ωB97X-D3(BJ) gives the vapor-phase conversion of ZrCl4 to Zr(CH3CH(CH3)O)Cl3 by protonolysis with CH3CH(CH3)OH (byproduct HCl) a Zr-Cl distance (reacting bond in the first reactant) of 2.31 Å, a Zr-Cl Mayer bond order (reacting bond in the first reactant) of 1.12, a Hirshfeld charge on the Zr in the first reactant of 0.63 e, a H-O distance (reacting bond in the second reactant) of 0.96 Å and a H-O Mayer bond order (reacting bond in the second reactant) of 0.98.